1. migration of the N atom deeper into Rh at its (111) surface, most weakly bound atom of a 5.3 atoms/nm² N adlayer (3 per cell), the rest remaining adsorbed, from its most stable subsurface site within 2.15 Å of the surface to its most stable site at a depth of 2.15–4.3 Å: RPBE on rescaled rev-vdW-DF2 geometries (remark: not checked against measurements) overall barrier height excluding zero-point energy 1.90 eV
2. bare AlN(10-10), C atom (bonded to 2 O, and to N of the surface) of intact adsorbed CO2, coverage 1.08 per nm²: r2SCAN+rVV10 shortest C–O bond 1.27 Å, d_max(C–O) 1.30 Å, r(C_ads–N_surf) 1.38 Å, Δz above the uppermost heavy atom of the adsorbate-free surface 1.1 Å